DFT results

Crystal; System; Functional; Remark; Result
HfCp(NMe2)3 adsorbed on bare amorphous InGaZnO4; molecularly adsorbed at 0.86 per nm²; r²SCAN+rVV10; one small patch, and a learned potential made the glass; "shortest bond from adsorbate Hf to surface O 2.09 Å; shortest bond from adsorbate N to surface Zn 2.06 Å; shortest bond from adsorbate N to surface Ga 1.99 Å; largest change in Hf-N bond length on adsorption 0.309 Å; largest change in Hf-C bond length on adsorption -0.048 Å; largest change in C-N bond length on adsorption 0.034 Å"
Hf(MeCp)2Me(OMe) adsorbed on Ru(0001), with a quarter layer of O in hcp hollows (2×2); molecularly adsorbed at 0.57 per nm²; rev-vdW-DF2; at best metastable, as a reacted form is lower in r2SCAN+rVV10; shortest bond from adsorbate Hf to surface O 2.22 Å
Hf(OiPr)4 adsorbed on hydroxylated anatase TiO2(001), with 4.7 terminal OH per nm²; molecularly adsorbed at 0.39 per nm²; r²SCAN+rVV10; "distant slab atoms move, so it may depend on the cell's size; the real surface's reconstruction is left out"; "shortest bond from adsorbate Hf to surface O 2.16 Å; shortest bond from adsorbate O to surface Ti 2.00 Å; largest change in Hf-O bond length on adsorption 0.270 Å; largest change in C-O bond length on adsorption 0.054 Å"
Hf(OMe)4 adsorbed on amorphous SiO2 with 4.1 F per nm²; molecularly adsorbed at 0.69 per nm²; r²SCAN+rVV10; "one small patch, and a learned potential made the glass; the surface is metastable, as it has a lower form; at best metastable, as a reacted form is lower in r2SCAN+rVV10"; "shortest bond from adsorbate Hf to surface O 2.17 Å; shortest bond from adsorbate O to surface Si 1.74 Å; largest change in Hf-O bond length on adsorption 0.292 Å; largest change in C-O bond length on adsorption 0.050 Å"
Hf(OEt)4 adsorbed on TiN(111), with a full layer of O in the places of the next N, and H on one O in three; molecularly adsorbed at 0.62 per nm²; vdW-DF2; "an idealized termination; at best metastable, as a reacted form is lower in r2SCAN+rVV10"; shortest bond from adsorbate Hf to surface O 2.29 Å
Hf(OMe)4 adsorbed on W(110), with half a layer of O in threefold hollows (2×1); molecularly adsorbed at 0.88 per nm²; r²SCAN+rVV10; -; "shortest bond from adsorbate Hf to surface O 2.20 Å; shortest bond from adsorbate O to surface W 2.11 Å; largest change in Hf-O bond length on adsorption 0.261 Å; largest change in C-O bond length on adsorption 0.043 Å"
HfCl4/a-Al2O3 (7.2 F nm⁻²); molecularly adsorbed at 0.90 per nm²; r²SCAN+rVV10; "one small patch, and a learned potential made the glass; the surface is metastable, as it has a lower form; at best metastable, as a reacted form is lower in r2SCAN+rVV10"; "shortest bond from adsorbate Hf to surface O 2.33 Å; shortest bond from adsorbate Hf to surface F 2.20 Å; largest change in Hf-Cl bond length on adsorption 0.147 Å"